Computed values

rev-vdW-DF2 gives the reaction Ru(C6H6)(chd)* → Ru(C6H6)* + chd* on Ru(10-15) precovered with 5.9 CO per nm² (1.69 nm² cell, chd: 1,3-cyclohexadiene) (remark: this method missed its lab check on clean surfaces' barriers; the barrier may be too high, as the path starts above the reactants' lowest state; any barrier to entering the layer is left out; DFT didn't follow the whole path) an energy of the transition state relative to the gas-phase reactant of -2.31 eV.
RPBE//rev-vdW-DF2 gives the elementary step HCOOH* → HCO* + OH* over Ir(111) in the presence of 7.8 preadsorbed CO species per nm² (1.03 nm² cell) (remark: the layer rearranges into a higher form than its reference, and a lower one may exist; any barrier to entering the layer is left out) an energy of the transition state relative to the gas-phase reactant of 1.66 eV.
rev-vdW-DF2 gives CH3OH* → CH3O* + H* on Mo(110) precovered with 4.5 N(CH3)2/nm² (1.12 nm² cell) (remark: this method missed its lab check on clean surfaces' barriers; the layer rearranges into a higher form than its reference, and a lower one may exist; any barrier to entering the layer is left out) an energy of the transition state relative to the gas-phase reactant of -0.05 eV.
r2SCAN+rVV10//rev-vdW-DF2 predicts that RhCl(CO)2* → Rh(CO)2* + Cl* on Rh(111) precovered with 5.0 C2H5/nm² (1.01 nm² cell) (remark: the same calculation in rev-vdW-DF2 missed its lab check on clean surfaces' barriers; the slab's lower magnetic state isn't used) has an energy of the transition state relative to the gas-phase reactant of -2.69 eV and an energy of the transition state less that on the clean surface, both relative to the gas of 1.19 eV.